Calculated properties

## Au3NbTe4 (P-43m)
r²SCAN+rVV10 results
pressure shift rate of the highest-frequency vibrational mode: -0.3 cm-1/GPa
mode gamma of the highest-energy phonon: -0.04
minimum mode Grüneisen parameter γ_min (ω ≥ 50 cm-1): -0.3
B: 33 GPa

## LiIO4 (P2_1/c)
DFT (r2SCAN) results
distance to the convex hull: 151 meV atom⁻¹
crystal binding energy relative to isolated atoms: 3.05 eV atom⁻¹
ρ: 3.80 g/cm3
formation enthalpy with spin-orbit coupling: -0.674 eV atom⁻¹